Calculated properties

When V_Ir migration along the CsCl-type IrAl Σ3(112)[1-10] STGB is calculated with DFT (PBEsol) (remark: not checked against measurements), the segregation energy of the defect from the IrAl lattice interior (negative = trapped at the boundary) is 0.22 eV.